{"compound": "AgAsO3", "space_group": "#148", "method": "LDA", "computed widest band gap in the vicinity of the Fermi level [eV]": 0.307, "computed HOMO-LUMO gap [eV]": 0.307}
{"compound": "PtCu2Al", "space_group": "I-4m2", "method": "SevenNet-l3i5 (machine-learned potential)", "VRH shear modulus G [GPa]": 39.99, "E_Hill [GPa]": 110.7, "elastic stiffness c11 [GPa]": 192.4, "elastic stiffness c12 [GPa]": 141.2, "elastic stiffness c13 [GPa]": 142.6, "elastic stiffness c33 [GPa]": 194.1}
{"compound": "TiPdAl", "space_group": "#194", "system": "neutral Va_Al center, 36-atom simulation cell", "method": "r²SCAN", "average displacement of first-nearest-neighbor atoms away from the defect site [Å]": -0.136, "max. displacement of host atoms [Å]": 0.663}
{"compound": "Y3Fe2Ge7", "space_group": "#10", "method": "HSE", "DOS near E_F (about ±0.4 eV) [states/eV per atom]": 0.424}
{"compound": "In2Ga3Al2N7", "space_group": "#8", "method": "LC-ωPBE", "computed widest band gap in the vicinity of the Fermi level [eV]": 7.597, "computed HOMO-LUMO gap [eV]": 7.597}
{"compound": "anti-CdI2-type dititanium oxide", "method": "AM05", "DOS near E_F (about ±0.4 eV) [states/eV per atom]": 0.427}
{"compound": "ErMn2Si2", "space_group": "#139", "method": "GGA-PBEsol", "net spin moment [μB/atom]": 1.23}
{"compound": "Ti2AlC MAX phase", "space_group": "#194", "system": "Au_Ti center, site fraction 1/16", "method": "GGA-PBEsol", "substitution energy E_sub [eV]": 3.27}
{"compound": "Rb2MgClBr3", "space_group": "Immm", "system": "(100) surface, 5.0 Å film", "method": "r²SCAN", "valence band maximum below the vacuum level [eV]": 6.07}
{"compound": "PtPdNi2", "space_group": "#160", "system": "(11-20)-oriented surface, d_slab = 5.3 Å", "method": "r²SCAN", "net spin moment [μB/atom]": 0.62}
{"compound": "TlCuSe", "space_group": "#129", "system": "2D sheet, 1-layer", "method": "rev-vdW-DF2", "CBM depth below vacuum [eV]": 2.89}
{"compound": "Sr6PtBi2", "space_group": "#189", "method": "r²SCAN+D3(BJ)-ATM", "DOS near E_F (about ±0.4 eV) [states/eV per atom]": 0.555}
{"compound": "Ti3VC2N2", "space_group": "#8", "method": "r²SCAN", "cell length a [Å]": 9.978, "lattice parameter b [Å]": 2.993, "c-axis lattice parameter [Å]": 5.182}
{"compound": "ordered Fe3Ga0.2Al0.8", "space_group": "#123", "method": "r²SCAN", "ΔH_f [eV per atom]": -0.17}
{"compound": "L12 CrPd3", "space_group": "Pm-3m", "system": "W substituting for Cr, 1 in 8", "method": "PET-OMat-S (machine-learned potential)", "substitution energy E_sub [eV]": -0.22}
{"compound": "germanium (Ge)", "system": "Zn_Ge center, site fraction 1/54", "method": "vdW-DF2", "DOS near E_F (about ±0.4 eV) [states/eV per atom]": 0.109}
{"compound": "alpha-lithium nitridovanadate", "system": "neutral Va_V center, 48-atom simulation cell", "method": "r²SCAN", "total spin moment m_s of the cell [μ_B]": 5, "maximum spin magnetic moment on a single atom [μ_B]": 0.813}
{"compound": "ScS", "space_group": "P63/mmc", "system": "W substituting for Sc, 1 in 18", "method": "optB88-vdW", "DOS near E_F (about ±0.4 eV) [states/eV per atom]": 0.598}
{"compound": "matlockite-type europium oxychloride", "system": "H_O center, site fraction 1/8", "method": "GGA-PBEsol", "cell length a [Å]": 3.899, "c-axis lattice parameter [Å]": 6.777, "mean dopant-site bond length (CN = 4) [Å]": 2.361, "volume change per atom [%]": 0.109}
{"compound": "ordered Sn0.75Ge0.75Si0.5C", "space_group": "#1", "method": "MACE-MPA-0 (machine-learned potential)", "remark": "doubtful: it relaxed to a cell whose proportions differ from the given one's by over 8%", "bulk elastic modulus [GPa]": 70}
{"compound": "Mn2CoAl3", "space_group": "#123", "system": "Cd_Al center (12-fold site), site fraction 1/12", "method": "r²SCAN", "remark": "doubtful", "substitution energy E_sub [eV]": 1.26}
{"compound": "CuTaNbSb3", "space_group": "I212121", "method": "mBEEF", "ΔH_f [eV per atom]": -0.18}
{"compound": "MnFe14Ga", "space_group": "#65", "system": "neutral Va_Fe center (site 3 of 6), 32-atom simulation cell", "method": "r²SCAN", "DOS near E_F (about ±0.4 eV) [states/eV per atom]": 0.731, "spin polarization around the Fermi energy [%]": -56.67, "total spin moment m_s of the cell [μ_B]": 77.89, "maximum spin magnetic moment on a single atom [μ_B]": 3.495}
{"compound": "In6Al2P5Sb3", "space_group": "Pm", "system": "Ga substituting for In (site 5 of 6), 1 in 12", "method": "r²SCAN+rVV10", "computed HOMO-LUMO gap [eV]": 0.000}